Simulation summary

Compound; Symmetry; Case; Theory; Ir isomer shift δ (vs. Ir metal) [mm/s]
cubic NiIr2Se4; Fd-3m; Ir-193 Mossbauer data; r²SCAN; -0.52
orthorhombic Sr4FeIrO8; Cmmm; Ir-193 Mossbauer data; r²SCAN; -0.04
monoclinic CoNi4Rh2Ir; P2/m; Ir-193 Mossbauer data; r²SCAN; 0.92
tetragonal Ti2Co2RhIrSi2; P-4m2; Ir-193 Mossbauer data; r²SCAN; 0.76
tetragonal Sr2IrPt3Si4; P-4m2; Ir-193 Mossbauer data; r²SCAN; -0.24
monoclinic Cs2K2IrO4; C2/m; Ir-193 Mossbauer data; r²SCAN; 1.70
cubic MoCr4Ir; F-43m; Ir-193 Mossbauer data; r²SCAN; 0.74
orthorhombic Mo2IrB2; Pnnm; Ir-193 Mossbauer data; r²SCAN; 0.40
monoclinic Ca4IrGa; C2/c; Ir-193 Mossbauer data; r²SCAN; 1.73
IrAg2Zn8; Immm; 193Ir Mössbauer spectrum; r²SCAN; -0.81
CoNi5Ir2; Pbam; 193Ir Mössbauer spectrum; r²SCAN; 0.69